Simulation summary

According to HSE06 ΔSCF on r2SCAN+rVV10 geometries, a surface Si atom (bonded to 3 Si, and to Ti of the adsorbate; 0.1 Å below the adsorbate-free surface's top heavy atom; one of 2 alike) beside reacted TiBr4 (split into Br3Ti (on Si) and Br (on Si)) on bare Si(100) p(2×2) surface with tilted dimers (coverage = 0.85/nm2) (remark: its lab check passed, but had no case like this; other products may be lower) has a Si 2p3/2 core ionization energy (relative to the vacuum level of the surface with no adsorbate, calibrated using one experimental peak) of 104.17 eV and a Si 2p3/2 binding energy shift relative to the substrate peak of -0.12 eV.
According to r2SCAN ΔSCF on r2SCAN+rVV10 geometries, a surface Si atom (bonded to 3 N, and to C of the adsorbate; 1.8 Å below the adsorbate-free surface's top heavy atom) beside reacted 3-hexyne (inserted into a surface Si-N bond) on NH$_2$/NH-terminated a-Si$_3$N$_4$ (4.3 NH$_2$ nm⁻², 4.3 NH nm⁻²) (coverage = 0.86/nm2) (remark: its lab check passed, but had no case like this; one small patch, and a learned potential made the glass; the surface is metastable, as it has a lower form; other products may be lower) has a Si 2p3/2 core ionization energy (relative to the vacuum level of the surface with no adsorbate, calibrated using one experimental peak) of 104.83 eV, a Si 2p3/2 binding energy shift relative to the substrate peak of -0.41 eV, an initial-state contribution to the substrate-referenced silicon 2p3/2 binding-energy shift of -0.32 eV and a ΔBE_final(Si 2p3/2) vs. substrate peak of -0.09 eV.
At the PBEsol ΔSCF on r2SCAN+rVV10 geometries level, a surface Si atom (bonded to 5 O; 2.0 Å below the adsorbate-free surface's top heavy atom) beside reacted SiHCl3 (split into Cl3Si (on O) and H (on Si)) on dried amorphous SiO2, with strained, exposed Si and 1.4 free OH per nm² (coverage 0.69 per nm²) (remark: its lab check passed, but had no case like this; one small patch, and a learned potential made the glass; the surface is metastable, as it has a lower form; other products may be lower) shows a Si 2p3/2 core ionization energy (relative to the vacuum level of the surface with no adsorbate, calibrated using one experimental peak) of 109.29 eV and a Si 2p3/2 binding energy shift relative to the substrate peak of 0.72 eV.
According to PBEsol ΔSCF on r2SCAN+rVV10 geometries, a surface Si atom (bonded to 3 Co and 2 Si, and to N of the adsorbate; 0.1 Å above the adsorbate-free surface's top heavy atom; one of 3 alike) beside intact adsorbed Zr(NMe2)4 on clean CoSi$_2$(111) surface with Si–Co–Si trilayer termination (coverage = 0.91/nm2) (remark: its lab check passed, but had no case like this) has a Si 2p3/2 core-electron binding energy (CEBE) from E$_F$ on a scale anchored to one measured line of 99.54 eV and a Si 2p3/2 binding energy shift relative to the substrate peak of -0.04 eV.
According to RPBE ΔSCF on r2SCAN+rVV10 geometries, a surface Si atom (bonded to 4 Ni and Si, and to F of the adsorbate; 0.1 Å above the adsorbate-free surface's top heavy atom; one of 2 alike) beside reacted MoF6 (split into F4Mo (on Ni and Si) and 2 × F (on Si)) on pristine (010) facet of Pnma NiSi (smallest lattice constant b) (coverage = 0.89/nm2) (remark: its lab check passed, but had no case like this; the thin slab distorts; the surface is metastable, as it has a lower form; other products may be lower) has a Si 2p3/2 core-electron binding energy (CEBE) from E$_F$ on a scale anchored to one measured line of 100.17 eV and a Si 2p3/2 binding energy shift relative to the substrate peak of 0.49 eV.